DFT results

## bismuth magnesium iron oxide BiMgFeO5 (P21/c)
r2SCAN+U results
Fe–O nearest-neighbor distance: 1.90 Å
Mg–O nearest-neighbor distance: 1.98 Å
Bi–O nearest-neighbor distance: 2.05 Å

## niobium nickel phosphide NbNi2P2 (P-3m1)
r²SCAN results
Ni–P nearest-neighbor distance: 2.17 Å
Nb–P nearest-neighbor distance: 2.60 Å

## Tl2TiBr6 (Fm-3m)
r2SCAN+rVV10 results
Ti–Br nearest-neighbor distance: 2.50 Å
Tl–Br nearest-neighbor distance: 3.61 Å

## ZnNiP2O7 (P21/c)
r2SCAN+U results
P–O nearest-neighbor distance: 1.50 Å
Zn–O nearest-neighbor distance: 1.95 Å
Ni–O nearest-neighbor distance: 2.03 Å